Simulation summary

V_H in C20H4F10O6 (P2_1/c, monoclinic) (site 4e at 0.15 0.67 0.42, in the growth that favours it most) was studied in r2SCAN+rVV10 with HSE06 band edges, where its formation energy with Fermi level at valence band top (charge +1) equals -0.10 eV, its formation energy with Fermi level at valence band top (charge 0) equals 0.70 eV and its formation energy with Fermi level at valence band top (charge -1) equals 4.53 eV.
Interstitial indium (In_i) diffusion in zinc sulfide ZnS (zinc-blende, triply positive) was studied in RPA+ on r2SCAN's orbitals (remark: In r2SCAN a form with the displaced host atom further from the guest, or the host further rearranged, lies up to 0.3 eV below the lowest compact form; this method missed its lab check), where its migration barrier (in all three dimensions) equals 1.58 eV.
Within hybrid DFT (HSE06), a random alloy of (LaxLu1−x)2O3 (x = 0.625) (Ia-3, cubic) is found to have a theoretical band gap of 4.84 eV.
Within DFT (r2SCAN), the (11-1) surface of Cu2Ga2Se3S (C2) (ending in Cu over GaSe2, from the bulk band edges) is found to have an ionization energy of 5.09 eV.
Sr_Li in lithium strontium phosphide Li4SrP2 (R-3m, rhombohedral) (site 6c at 0 0 0.43) was studied in DD-RSH-CAM, where its transition level above valence band (+1/0) equals 1.91 eV and its transition level below conduction band (+1/0) equals 0.03 eV.
Within r2SCAN with HSE06 band edges, Si_i in BaSiN2 (Cmce, orthorhombic) (remark: further charges may be stable) is found to have a unpaired electrons (charge +4) of 0.00, a unpaired electrons (charge +3) of 1, a unpaired electrons (charge +2) of 0.00, a unpaired electrons (charge +1) of 1 and a unpaired electrons (charge 0) of 0.00.
A (221) slab of MgLaB3O7 (Cmme, orthorhombic) (half a plane of O termination above B) was studied in DFT (r2SCAN), where its surface energy equals 0.99 J/m2.
Within r2SCAN with HSE06 band edges, Ni_Zn in calcium zinc oxide Ca5ZnO6 (C2/m, monoclinic) is found to have a unpaired electrons (charge +2) of 0.00, a unpaired electrons (charge +1) of 1, a unpaired electrons (charge 0) of 2, a unpaired electrons (charge -1) of 1 and a unpaired electrons (charge -2) of 0.00.